Formula	Space group	System	Theory	Remark	Result
CdZnTe2 (001)/TiSi2 interface	-	-	r2SCAN with HSE06 band edges	this method failed a lab check: a barrier's change between two contacts on one III–V crystal; this method failed a lab check: a barrier's change between two nitrides or other such compounds on Si or Ge	ΦBn 0.71 eV; ΦBp 0.77 eV
ordered Sr0.25Ca0.75HfO3	Pm	point defect Nb_Hf, 2c site at fractional coordinates (0.49, 0.25, 0.96), growth optimized for forming this defect	r2SCAN with HSE06 band edges	further charges may be stable	charge-state +1 formation energy (EF at the VB maximum) -3.87 eV; charge-state 0 formation energy (EF at the VB maximum) 0.68 eV; charge-state -1 formation energy (EF at the VB maximum) 5.65 eV; charge-state -2 formation energy (EF at the VB maximum) 11.17 eV; charge-state -3 formation energy (EF at the VB maximum) 18.17 eV